PBE0-D3(BJ) gives the gas-phase reaction ZnMe(CF3) → Zn(CF3) + Me a reactant Zn-C distance to the leaving group of 1.913 Å, a total bond order to the leaving ligand (Wiberg-Mayer analysis) of 0.59, a relaxed force constant of the dissociating bond of 240 N/m, a net Bader charge on the leaving group in the reactant of -0.35 e and a De (frozen fragment geometries) of 351 kJ mol⁻¹.

rev-vdW-DF2 gives cleavage of CH3OH* into CH3* and OH* on δ-Ni2Si(100) terminated by Ni (axis convention b < a < c) a d(C–O) at the transition state for the bond being cleaved of 1.91 Å, an absolute value of the transition-state imaginary frequency, frozen slab of 376 1/cm, a Bader charge on the adsorbate in the transition state (net) of -0.33 e and a zero-point energy correction to the forward activation energy of -0.17 eV.

HSE06 on r2SCAN geometries predicts that an In atom (with a share of the trapped electrons; neighbours O at 2.18, 2.21, 2.27 and 2.55 Å; nearest metal In at 2.73 Å; 3.71 Å from the defect) at an O vacancy holding one H (charge -1; as H on metal; the missing O was bonded to 3 In and 1 Zn; nearest metals Zn at 1.6 Å, In at 2.1 Å, In at 2.2 Å, In at 3.6 Å and In at 3.7 Å) in a-InGaZnO (In:Ga:Zn = 4:1:1) (remark: such values missed their lab check, which had only other elements; a learned potential made the glass; it may ionize in a larger cell; metals trap two of the electrons, and in HSE06 such forms are almost never as stable as charge +1; includes a lasting rearrangement of the glass) has a ¹¹⁵In quadrupolar coupling constant C_Q of -361 MHz and a quadrupole asymmetry parameter η of 0.80.

HSE06 on r2SCAN geometries gives an O atom (bonded to 3 In; 3.78 Å from the defect) at an O vacancy (charge +2; the missing O was bonded to 2 In and 1 Ga; nearest metals In at 2.6 Å, In at 2.6 Å, Zn at 2.8 Å, In at 2.9 Å and Ga at 3.1 Å) in amorphous InGaZnO4 (cooled at 270 K/ps) (remark: such values missed their lab check; a learned potential made the glass) a ¹⁷O quadrupolar coupling constant C_Q of 4.71 MHz.

r2SCAN+rVV10 gives (2,4-dimethylpentadienyl)(ethylcyclopentadienyl)ruthenium adsorbed on Co(0001), with a full layer of H in fcc hollows (non-dissociative adsorption, θ = 1.19 nm⁻²) a surface preparation energy (distortion to the adsorption geometry) of 0.01 eV, a molecular deformation energy on adsorption of 0.02 eV, an interaction energy of adsorbate and substrate frozen in their adsorbed geometries of -0.86 eV and a nonlocal vdW term of the adsorption energy of -0.76 eV.

CCSD(T)//ωB97X-D3(BJ) predicts that the gas-phase ion-pair formation e⁻ + GeMe2Br → GeMeBr⁺ + CH3⁻ + e⁻ (remark: not checked against measurements) has a reaction threshold energy from thermochemistry at 0 K of 10.38 eV.

optB88-vdW//rev-vdW-DF2 predicts that C2H4 adsorbed on N/Ti-terminated TiN(100) (remark: the same calculation in rev-vdW-DF2 missed its lab check on binding energies) has a harmonic-oscillator adsorption free energy at 10 Pa, 200 °C of 0.60 eV, a harmonic-oscillator adsorption free energy at 10 Pa, 300 °C of 0.82 eV and a harmonic-oscillator adsorption free energy at 10 Pa, 400 °C of 1.03 eV.

r2SCAN molecular dynamics gives one impact of a neutral 15 eV Ar atom on HfO2(-111) (monoclinic, clean surface) (incident along the normal, aimed at a point 0.1 Å from the highest atom, which is O, on a line that passes 0.10 Å from O at the top and 1.82 Å from Hf 0.9 Å below the top, slab at 0 K, depths below the host's highest atom, negative above it) (remark: one trajectory, not a mean) a r(projectile–nearest atom) at t = 1.3 fs of 3.34 Å, a r(projectile–nearest atom) at t = 8.9 fs of 2.69 Å, a r(projectile–nearest atom) at t = 16.7 fs of 2.08 Å, a r(projectile–nearest atom) at t = 25.8 fs of 1.74 Å, a r(projectile–nearest atom) at t = 28.1 fs of 1.78 Å and a r(projectile–nearest atom) at t = 66.8 fs of 2.42 Å.

r2SCAN on r2SCAN+rVV10 geometries gives an N atom (bonded to H and 2 C, and to Ti of the surface) of intact adsorbed pyrrole on clean C54 TiSi2(001) surface (coverage 0.64 × 10¹⁴ cm⁻²) (remark: the thin slab distorts; the surface is metastable, as it has a lower form) a net Bader charge of the nitrogen atom in the ground state of -1.25 e, a Bader charge on N in the core-hole state, including the charge of the hole of -1.22 e and a Bader electron gain ΔN of the adsorbate in response to core ionization (overestimates the transferred charge) of 0.51.

rev-vdW-DF2//r2SCAN+rVV10 predicts that the reaction [C5H7O2]* + Ru(C6H6)(chd) → [C5H7O2]Ru(C6H6)* + chd (Ru(C6H6)(chd) = (benzene)(1,3-cyclohexadiene)ruthenium) at a full inhibitor layer of acetylacetone (enol) (bound by Hacac → C5H7O2* + ½ H2; 2.5 per nm²) on bare (0001) face of ruthenium (lateral cell area: 1.57 nm²) (remark: not checked against measurements) has a reaction energy from the separated reactants to the separated products of 1.99 eV.

HSE06 predicts that O on C's site next to a vacancy of Si in 3C-SiC (F-43m) (3C polytype, charge +1, spin 3/2, about C3v symmetry, nucleus: C with 4 Si at 1.88 to 1.89 Å, 2.91 Å from the atom with the most spin, mean of 3 alike) (remark: a state with opposed spins is lower; not HSE06's ground state) has a principal ¹³C hyperfine coupling constant of smallest magnitude of 4.35 MHz, an intermediate-magnitude principal value of the ¹³C hyperfine tensor of 4.39 MHz, an A(¹³C) principal value (largest in magnitude) of 9.30 MHz and a core spin-polarisation contribution to the ¹³C Fermi contact term of -1.58 MHz.

HSE06 ΔSCF on r2SCAN+rVV10 geometries predicts that an O atom (in C2H5Cl2HfO2; bonded to H, C and Hf) of the adsorbed product of the step O-HfCl3* + glycol → O-HfCl2(OCH2CH2OH)* + HCl (earlier: HfCl4 binds at O-H and loses Cl as HCl) on α-cristobalite SiO2(101) with 4.9 Q³ silanols/nm² (coverage 0.61 × 10¹⁴ cm⁻²) (remark: not checked against measurements; the product may have lower forms) has a core-level O 1s binding-energy shift (relative to O bonded to H and C in gaseous glycol, the mean over its unlike such atoms) of 1.38 eV.